Computed values

DFT-LDA predicts that WReO₆ (space group P4/mmm, No. 123) (+1% strain applied along the [001] axis) has a density of states within about 0.2 eV of the Fermi level of 0.169 states/eV per atom.
DFT (PBE) gives WGeSi (space group Cmcm, No. 63) (ε_biax = +2% in the (010) plane, all other strains zero) (remark: doubtful) a density of states within about 0.2 eV of the Fermi level of 0.180 states/eV per atom.
DFT-LDA predicts that Co₂ZrGa Heusler alloy has a density of states within about 0.2 eV of the Fermi level of 0.992 states/eV per atom, a mean Fermi velocity of 2.211 10⁵ m/s, a spin polarisation near the Fermi level of 5.22 % and a largest spin moment on one atom of 0.136 μB.
WC predicts that B2 RuAl (space group Pm-3m) (+1.2% biaxial strain in the (001) plane) has a density of states within about 0.2 eV of the Fermi level of 0.783 states/eV per atom and a mean Fermi velocity of 5.605 10⁵ m/s.